formula, theory, remark, VBO (Si relative to Nd2O3) [eV], CBO (Si relative to Nd2O3) [eV]
Fd-3m Si(111) on P-3m1 Nd2O3(0001), r²SCAN+rVV10 with HSE06 band edges, 4f levels left out, 3.61, -0.550